{"compound": "La3ScO6", "space_group": "R-3, #148", "method": "r2SCAN+rVV10", "density [g/cm³]": 5.66, "energy above competing phases [meV/atom]": 61, "cohesive energy [eV/atom]": 7.14}
{"compound": "Ti3CrCo2", "space_group": "Cmmm, #65", "system": "(131) face, ISPIN = 1", "method": "r²SCAN", "surface energy [J/m²]": 2.5}
{"compound": "KBaRhH6", "space_group": "F-43m, #216", "method": "r²SCAN", "formation energy [eV per atom]": -0.6}
{"compound": "NaAg4F5", "space_group": "I4/m, #87", "method": "r²SCAN", "volume [Å³ per atom]": 14}
{"compound": "Mn3Pt7", "space_group": "Cmmm, #65", "method": "r²SCAN", "largest atomic moment [μB]": 4.08, "magnetisation [T]": 0.00, "size of the spin polarisation at Fermi level [%]": 0.00, "lead of parallel spins over the best other order [meV per magnetic atom]": -60}
{"compound": "BaSn(BO3)2", "space_group": "R-3", "method": "HSE06", "calculated band gap [eV]": 5.7}
{"compound": "CaCuGe2", "space_group": "Cmcm, #63", "method": "r²SCAN", "calculated band gap [eV]": 0.0}
{"compound": "Ba8Pt8Te8SeO47", "space_group": "P1, #1", "method": "r2SCANh", "calculated band gap [eV]": 3.1}
{"compound": "Pr3Ni6Si2", "space_group": "Im-3m, #229", "method": "PBEsol", "shear modulus [GPa]": 60, "Young's modulus [GPa]": 153}
{"compound": "ordered Zr0.5Ti0.5Te2", "space_group": "P2/m, #10", "method": "r2SCAN+D4", "shear modulus [GPa]": 18, "Young's modulus [GPa]": 44}
{"compound": "AgCrZrS4", "space_group": "Imma, #74", "method": "r2SCANh", "net magnetic moment [μB per atom]": 0.0}
{"compound": "LaMg3Ir", "space_group": "P21/m, #11", "method": "r2SCAN+rVV10", "shear modulus [GPa]": 21, "Young's modulus [GPa]": 55}
{"compound": "Sr7Nb6O21", "space_group": "R-3, #148", "system": "interstitial B", "method": "r²SCAN", "binding energy of one added B atom [eV]": -1.19, "volume that one added B atom takes up [Å³]": 5.6, "change of the cell's net moment with one B atom added [μB]": 0.00}
{"compound": "SrPb15Tm8Sb8O48", "space_group": "P1, #1", "system": "ISPIN = 1", "method": "r2SCANh", "density [g/cm³]": 9.32}
{"compound": "Li3BaIn9", "space_group": "C2/m, #12", "method": "r²SCAN", "formation energy [eV per atom]": -0.3}
{"compound": "Ca2InCl5", "space_group": "Cmcm, #63", "method": "r2SCAN+rVV10", "formation energy [eV per atom]": -2.3}
{"compound": "Cu2MgO4", "space_group": "I41/amd, #141", "system": "(105) face", "method": "r2SCAN+U", "remark": "may be polar", "surface energy [J/m²]": 1.0}
{"compound": "La2Pd2Al", "space_group": "C2/c, #15", "system": "(101) face", "method": "r²SCAN", "surface energy [J/m²]": 1.0}
{"compound": "AgCuHgSnTe4", "space_group": "I-4", "system": "neutral Te vacancy, Te-rich", "method": "r²SCAN", "formation energy [eV]": 1.4}
{"compound": "wurtzite MgS", "space_group": "P63mc, #186", "method": "r²SCAN", "electronic permittivity by r2SCAN": 3.76, "observed": "MgS (rock-salt, Fm-3m): electronic permittivity = 5.11"}
{"compound": "AgAlS2", "space_group": "P3m1, #156", "method": "r²SCAN", "formation energy [eV per atom]": -0.8}
{"compound": "Cs2ZrO3", "space_group": "Cmcm, #63", "system": "neutral O vacancy", "method": "r²SCAN", "change of the net moment by a vacancy [μB]": 0.00}
{"compound": "Cd2GeSe4", "space_group": "I-4, #82", "system": "(001) face, slab: large", "method": "the study of adsorption in HSE06+D4 (starting from r2SCAN's structures)", "adsorption energy of H by HSE06+D4 [eV]": 0.71}
{"compound": "Ge2SiS6", "space_group": "C2/c, #15", "method": "r2SCAN+rVV10", "density [g/cm³]": 2.87, "energy above competing phases [meV/atom]": 48, "cohesive energy [eV/atom]": 3.94}
{"compound": "YZr3N4", "space_group": "Pm-3m, #221", "system": "(100) face", "method": "r²SCAN", "adsorption energy of O by r2SCAN [eV]": -1.708}
{"compound": "ScReAl", "space_group": "Imma, #74", "system": "(001) face", "method": "r²SCAN", "work function [eV]": 3.8}
{"compound": "SrGaAlS4", "space_group": "Fddd, #70", "method": "r²SCAN", "shear modulus [GPa]": 26, "Young's modulus [GPa]": 64}
{"compound": "Na2NiO3", "space_group": "C2/m, #12", "method": "r²SCAN", "formation energy [eV per atom]": -1.4}
{"compound": "Sr15ZnSn16O48", "space_group": "I-42m", "method": "HSE06", "net magnetic moment [μB per atom]": 0.0}
{"compound": "CoTh3Te2", "space_group": "Cmcm, #63", "system": "(010) face", "method": "r²SCAN", "adsorption energy of whole H2 in r2SCAN [eV]": -0.10}
{"compound": "NaIn2PSe2", "space_group": "I-4m2, #119", "method": "r2SCAN+rVV10", "formation energy [eV per atom]": -0.7}
{"compound": "Er2Co3Si5", "space_group": "C2/c, #15", "method": "r²SCAN", "remark": "4f moments left out; the magnetic order is undecided", "largest atomic moment [μB]": 0.56, "magnetisation [T]": 0.05, "size of the spin polarisation at Fermi level [%]": 2}